Calculated properties

| Formula | Method | Remark | Minimum energy thermochemically required for the reaction at 0 K [eV] |
|---|---|---|---|
| Mg(OH)⁺ + Br + 2e⁻ channel in electron ionization of gaseous MgBr(OH) | r²SCAN-D4//ωB97X-D3(BJ) | not checked against measurements | 11.63 |
| gas-phase DEA reaction HfCl$_{3}$Br + e⁻ → HfCl$_{2}$Br + Cl⁻ | PBE0-D3(BJ)//ωB97X-D3(BJ) | not checked against measurements | 1.66 |